DFT results

At the PET-OMat-S (machine-learned potential) level, PtPdSn4 (space group P4/mmm) shows an energy of formation of -0.41 eV per atom.